DFT results

compound & case & functional & remark & result \\
\hline
low-density a-InGaZnO4 (ρ = 4.75 g/cm³) & O atom (bonded to 2 In, 1 Ga and 1 Zn at 1.91 to 2.39 Å), defect-free, quenched sample 5 & DFT (r2SCAN) & such values missed their lab check; a learned potential made the glass & C_Q (e²qQ/h) of ¹⁷O -2.85 MHz; η (EFG) 0.78 \\
amorphous SiO2 with 4.1 OH per nm² & bis(ethylcyclopentadienyl)ruthenium adsorbed on a full inhibitor layer of bis(dimethylamino)dimethylsilane (bound by SiMe2(NMe2)2 + H* → SiC4H12N* + C2H7N; 2.1 per nm²), 1.45 nm² cell & transition-state theory on rev-vdW-DF2//r2SCAN+rVV10 & not checked against measurements; one patch of a glass that a learned potential made; the slab has a lower form; with estimated vibrations & Arrhenius desorption activation energy of the intact molecule at 250 °C 0.64 eV; log10(k_des/s⁻¹) for molecular desorption at 150 °C 10.6; log10(k_des/s⁻¹) for molecular desorption at 250 °C 12.1; log10(k_des/s⁻¹) for molecular desorption at 350 °C 13.1 \\